Simulation summary

[r²SCAN+rVV10] polar orthorhombic (Pca21) Hf₀.₅Zr₀.₅O₂, (101) film, ε_xx = ε_yy = +3%, single SQS cell (Hf₁₆Zr₁₆O₆₄): mass density ρ = 7.992 g/cm^3, effective polar phonon frequency ω_eff = 269 1/cm